| Formula | Symmetry | Case | Method | Result |
|---|---|---|---|---|
| MgTiB4 | #191 | spin-orbit: if heavy | DFT (r2SCAN) | r2SCAN electron-phonon resistivity at 300 K in the lowest-resistivity direction, including any SOC correction 6.26 μΩ cm; r2SCAN electrical resistivity anisotropy ratio (max/min, including any SOC correction) 1.15; r2SCAN Ziman electron-phonon resistivity at 77 K, SOC-corrected where applicable 0.16 μΩ cm; phonon-limited TCR at 300 K 0.587 % per K; electron Drude lifetime τD at T = 300 K from r2SCAN, with spin–orbit correction if any 35.6 fs; unscreened free-carrier plasma energy (r2SCAN meta-GGA, any SOC correction included) 4.48 eV |
| ordered NiGa0.5Al0.5 | #225 | spin-orbit: if heavy | DFT (r2SCAN) | r2SCAN electron-phonon resistivity at 300 K in the lowest-resistivity direction, including any SOC correction 7.22 μΩ cm; r2SCAN electrical resistivity anisotropy ratio (max/min, including any SOC correction) 1.00; phonon contribution to the electrical resistivity at 77 K (Ziman formula) 1.17 μΩ cm; temperature coefficient of the phonon-limited resistivity at 300 K (r2SCAN, with any spin-orbit correction) 0.361 % per K; electron Drude lifetime τD at T = 300 K from r2SCAN, with spin–orbit correction if any 12.6 fs; unscreened free-carrier plasma energy (r2SCAN meta-GGA, any SOC correction included) 7.34 eV |
| Y3SiSe2 | #71 | spin-orbit: if heavy | DFT (r2SCAN) | r2SCAN electron-phonon resistivity at 300 K in the lowest-resistivity direction, including any SOC correction 17.06 μΩ cm; r2SCAN electrical resistivity anisotropy ratio (max/min, including any SOC correction) 1.22; r2SCAN Ziman electron-phonon resistivity at 77 K, SOC-corrected where applicable 2.78 μΩ cm; temperature coefficient of the phonon-limited resistivity at 300 K (r2SCAN, with any spin-orbit correction) 0.369 % per K; electron Drude lifetime τD at T = 300 K from r2SCAN, with spin–orbit correction if any 15.6 fs; unscreened free-carrier plasma energy (r2SCAN meta-GGA, any SOC correction included) 4.02 eV |
| Sc2TcCu | #225 | spin-orbit: if heavy | DFT (r2SCAN) | r2SCAN electron-phonon resistivity at 300 K in the lowest-resistivity direction, including any SOC correction 11.53 μΩ cm; r2SCAN electrical resistivity anisotropy ratio (max/min, including any SOC correction) 1.00; r2SCAN Ziman electron-phonon resistivity at 77 K, SOC-corrected where applicable 1.58 μΩ cm; temperature coefficient of the phonon-limited resistivity at 300 K (r2SCAN, with any spin-orbit correction) 0.371 % per K; electron mean free time in the Drude model at 300 K 21.8 fs; ħω_p (r²SCAN) 4.42 eV |
| Sc4BS3 | #139 | spin-orbit: if heavy | DFT (r2SCAN) | r2SCAN electron-phonon resistivity at 300 K in the lowest-resistivity direction, including any SOC correction 22.53 μΩ cm; r2SCAN electrical resistivity anisotropy ratio (max/min, including any SOC correction) 1.26; r2SCAN Ziman electron-phonon resistivity at 77 K, SOC-corrected where applicable 2.15 μΩ cm; temperature coefficient of the phonon-limited resistivity at 300 K (r2SCAN, with any spin-orbit correction) 0.413 % per K; electron Drude lifetime τD at T = 300 K from r2SCAN, with spin–orbit correction if any 16.3 fs; ħω_p (r²SCAN) 3.52 eV |
| ScRh2In | #123 | spin-orbit: if heavy | DFT (r2SCAN) | r2SCAN electron-phonon resistivity at 300 K in the lowest-resistivity direction, including any SOC correction 7.91 μΩ cm; r2SCAN electrical resistivity anisotropy ratio (max/min, including any SOC correction) 1.65; r2SCAN Ziman electron-phonon resistivity at 77 K, SOC-corrected where applicable 1.74 μΩ cm; temperature coefficient of the phonon-limited resistivity at 300 K (r2SCAN, with any spin-orbit correction) 0.360 % per K; electron Drude lifetime τD at T = 300 K from r2SCAN, with spin–orbit correction if any 72.5 fs; ħω_p (r²SCAN) 2.51 eV |
| CuBe4 | I4/m | spin-orbit: if heavy | DFT (r2SCAN) | r2SCAN electron-phonon resistivity at 300 K in the lowest-resistivity direction, including any SOC correction 6.65 μΩ cm; r2SCAN electrical resistivity anisotropy ratio (max/min, including any SOC correction) 1.12; r2SCAN Ziman electron-phonon resistivity at 77 K, SOC-corrected where applicable 0.49 μΩ cm; temperature coefficient of the phonon-limited resistivity at 300 K (r2SCAN, with any spin-orbit correction) 0.478 % per K; electron Drude lifetime τD at T = 300 K from r2SCAN, with spin–orbit correction if any 12.3 fs; unscreened free-carrier plasma energy (r2SCAN meta-GGA, any SOC correction included) 7.46 eV |
| AlZr4N3 | #194 | spin-orbit: if heavy | DFT (r2SCAN) | r2SCAN electron-phonon resistivity at 300 K in the lowest-resistivity direction, including any SOC correction 57.90 μΩ cm; r2SCAN electrical resistivity anisotropy ratio (max/min, including any SOC correction) 1.15; r2SCAN Ziman electron-phonon resistivity at 77 K, SOC-corrected where applicable 5.61 μΩ cm; temperature coefficient of the phonon-limited resistivity at 300 K (r2SCAN, with any spin-orbit correction) 0.438 % per K; electron Drude lifetime τD at T = 300 K from r2SCAN, with spin–orbit correction if any 11.5 fs; unscreened free-carrier plasma energy (r2SCAN meta-GGA, any SOC correction included) 2.58 eV |
| Sc3SiSe2 | #15 | - | DFT (r2SCAN) | r2SCAN electron-phonon resistivity at 300 K in the lowest-resistivity direction, including any SOC correction 18.65 μΩ cm |
| In4ON3 | #121 | spin-orbit: if heavy | DFT (r2SCAN) | r2SCAN electron-phonon resistivity at 300 K in the lowest-resistivity direction, including any SOC correction 19.16 μΩ cm; r2SCAN electrical resistivity anisotropy ratio (max/min, including any SOC correction) 1.24; r2SCAN Ziman electron-phonon resistivity at 77 K, SOC-corrected where applicable 2.15 μΩ cm; temperature coefficient of the phonon-limited resistivity at 300 K (r2SCAN, with any spin-orbit correction) 0.437 % per K; electron mean free time in the Drude model at 300 K 22.3 fs; ħω_p (r²SCAN) 3.27 eV |
| ordered Mg0.5Cd0.5Ag3 | #225 | spin-orbit: if heavy | DFT (r2SCAN) | r2SCAN electron-phonon resistivity at 300 K in the lowest-resistivity direction, including any SOC correction 3.37 μΩ cm; r2SCAN electrical resistivity anisotropy ratio (max/min, including any SOC correction) 1.00; r2SCAN Ziman electron-phonon resistivity at 77 K, SOC-corrected where applicable 0.66 μΩ cm; temperature coefficient of the phonon-limited resistivity at 300 K (r2SCAN, with any spin-orbit correction) 0.348 % per K; electron Drude lifetime τD at T = 300 K from r2SCAN, with spin–orbit correction if any 22.3 fs; unscreened free-carrier plasma energy (r2SCAN meta-GGA, any SOC correction included) 8.07 eV |
| TiAlGe | #63 | spin-orbit: if heavy | DFT (r2SCAN) | r2SCAN electron-phonon resistivity at 300 K in the lowest-resistivity direction, including any SOC correction 11.44 μΩ cm; r2SCAN electrical resistivity anisotropy ratio (max/min, including any SOC correction) 2.66; phonon contribution to the electrical resistivity at 77 K (Ziman formula) 1.85 μΩ cm; temperature coefficient of the phonon-limited resistivity at 300 K (r2SCAN, with any spin-orbit correction) 0.391 % per K; electron Drude lifetime τD at T = 300 K from r2SCAN, with spin–orbit correction if any 14.6 fs; unscreened free-carrier plasma energy (r2SCAN meta-GGA, any SOC correction included) 4.33 eV |
| CoAl4Ge | #140 | spin-orbit: if heavy | DFT (r2SCAN) | r2SCAN electron-phonon resistivity at 300 K in the lowest-resistivity direction, including any SOC correction 19.21 μΩ cm; r2SCAN electrical resistivity anisotropy ratio (max/min, including any SOC correction) 2.51; r2SCAN Ziman electron-phonon resistivity at 77 K, SOC-corrected where applicable 4.94 μΩ cm; temperature coefficient of the phonon-limited resistivity at 300 K (r2SCAN, with any spin-orbit correction) 0.370 % per K; electron Drude lifetime τD at T = 300 K from r2SCAN, with spin–orbit correction if any 8.5 fs; unscreened free-carrier plasma energy (r2SCAN meta-GGA, any SOC correction included) 4.23 eV |
| Ba4O3 | R-3m | - | DFT (r2SCAN) | r2SCAN electron-phonon resistivity at 300 K in the lowest-resistivity direction, including any SOC correction 63.87 μΩ cm |
| Ti2CSe | #194 | spin-orbit: if heavy | DFT (r2SCAN) | r2SCAN electron-phonon resistivity at 300 K in the lowest-resistivity direction, including any SOC correction 20.48 μΩ cm; r2SCAN electrical resistivity anisotropy ratio (max/min, including any SOC correction) 1.27; r2SCAN Ziman electron-phonon resistivity at 77 K, SOC-corrected where applicable 1.31 μΩ cm; temperature coefficient of the phonon-limited resistivity at 300 K (r2SCAN, with any spin-orbit correction) 0.461 % per K; electron Drude lifetime τD at T = 300 K from r2SCAN, with spin–orbit correction if any 30.3 fs; ħω_p (r²SCAN) 2.70 eV |
| SrCu2Si2 | #139 | spin-orbit: if heavy | DFT (r2SCAN) | r2SCAN electron-phonon resistivity at 300 K in the lowest-resistivity direction, including any SOC correction 7.76 μΩ cm; r2SCAN electrical resistivity anisotropy ratio (max/min, including any SOC correction) 1.52; r2SCAN Ziman electron-phonon resistivity at 77 K, SOC-corrected where applicable 1.32 μΩ cm; temperature coefficient of the phonon-limited resistivity at 300 K (r2SCAN, with any spin-orbit correction) 0.384 % per K; electron Drude lifetime τD at T = 300 K from r2SCAN, with spin–orbit correction if any 14.3 fs; unscreened free-carrier plasma energy (r2SCAN meta-GGA, any SOC correction included) 5.83 eV |
| ThCr2Si2-type ScCo2Si2 | - | spin-orbit: if heavy | DFT (r2SCAN) | r2SCAN electron-phonon resistivity at 300 K in the lowest-resistivity direction, including any SOC correction 9.02 μΩ cm; r2SCAN electrical resistivity anisotropy ratio (max/min, including any SOC correction) 2.08; r2SCAN Ziman electron-phonon resistivity at 77 K, SOC-corrected where applicable 1.38 μΩ cm; temperature coefficient of the phonon-limited resistivity at 300 K (r2SCAN, with any spin-orbit correction) 0.402 % per K; electron Drude lifetime τD at T = 300 K from r2SCAN, with spin–orbit correction if any 20.6 fs; unscreened free-carrier plasma energy (r2SCAN meta-GGA, any SOC correction included) 4.15 eV |
| Ga3Al4 | #166 | spin-orbit: if heavy | DFT (r2SCAN) | r2SCAN electron-phonon resistivity at 300 K in the lowest-resistivity direction, including any SOC correction 6.80 μΩ cm; r2SCAN electrical resistivity anisotropy ratio (max/min, including any SOC correction) 1.08; r2SCAN Ziman electron-phonon resistivity at 77 K, SOC-corrected where applicable 1.11 μΩ cm; temperature coefficient of the phonon-limited resistivity at 300 K (r2SCAN, with any spin-orbit correction) 0.366 % per K; electron Drude lifetime τD at T = 300 K from r2SCAN, with spin–orbit correction if any 7.3 fs; unscreened free-carrier plasma energy (r2SCAN meta-GGA, any SOC correction included) 9.79 eV |
| La2O | #123 | - | DFT (r2SCAN) | r2SCAN electron-phonon resistivity at 300 K in the lowest-resistivity direction, including any SOC correction 52.62 μΩ cm |
| Cu8Al | I4/mmm | spin-orbit: if heavy | DFT (r2SCAN) | r2SCAN electron-phonon resistivity at 300 K in the lowest-resistivity direction, including any SOC correction 3.10 μΩ cm; r2SCAN electrical resistivity anisotropy ratio (max/min, including any SOC correction) 1.10; phonon contribution to the electrical resistivity at 77 K (Ziman formula) 0.50 μΩ cm; temperature coefficient of the phonon-limited resistivity at 300 K (r2SCAN, with any spin-orbit correction) 0.365 % per K; electron Drude lifetime τD at T = 300 K from r2SCAN, with spin–orbit correction if any 21.9 fs; unscreened free-carrier plasma energy (r2SCAN meta-GGA, any SOC correction included) 8.24 eV |
| Ni3CuAl5 | #160 | spin-orbit: if heavy | DFT (r2SCAN) | r2SCAN electron-phonon resistivity at 300 K in the lowest-resistivity direction, including any SOC correction 7.73 μΩ cm; r2SCAN electrical resistivity anisotropy ratio (max/min, including any SOC correction) 1.62; r2SCAN Ziman electron-phonon resistivity at 77 K, SOC-corrected where applicable 1.08 μΩ cm; temperature coefficient of the phonon-limited resistivity at 300 K (r2SCAN, with any spin-orbit correction) 0.387 % per K; electron mean free time in the Drude model at 300 K 16.2 fs; ħω_p (r²SCAN) 5.84 eV |
| CaRhH3 | #221 | spin-orbit: if heavy | DFT (r2SCAN) | r2SCAN electron-phonon resistivity at 300 K in the lowest-resistivity direction, including any SOC correction 1.93 μΩ cm; r2SCAN electrical resistivity anisotropy ratio (max/min, including any SOC correction) 1.00; r2SCAN Ziman electron-phonon resistivity at 77 K, SOC-corrected where applicable 0.14 μΩ cm; temperature coefficient of the phonon-limited resistivity at 300 K (r2SCAN, with any spin-orbit correction) 0.717 % per K; electron Drude lifetime τD at T = 300 K from r2SCAN, with spin–orbit correction if any 66.3 fs; unscreened free-carrier plasma energy (r2SCAN meta-GGA, any SOC correction included) 6.19 eV |
| YGaAl2 | #123 | spin-orbit: if heavy | DFT (r2SCAN) | r2SCAN electron-phonon resistivity at 300 K in the lowest-resistivity direction, including any SOC correction 11.09 μΩ cm; r2SCAN electrical resistivity anisotropy ratio (max/min, including any SOC correction) 1.13; phonon contribution to the electrical resistivity at 77 K (Ziman formula) 1.71 μΩ cm; temperature coefficient of the phonon-limited resistivity at 300 K (r2SCAN, with any spin-orbit correction) 0.369 % per K; electron Drude lifetime τD at T = 300 K from r2SCAN, with spin–orbit correction if any 10.2 fs; unscreened free-carrier plasma energy (r2SCAN meta-GGA, any SOC correction included) 6.32 eV |
| Na4Pd2O | #139 | - | DFT (r2SCAN) | r2SCAN electron-phonon resistivity at 300 K in the lowest-resistivity direction, including any SOC correction 6.32 μΩ cm |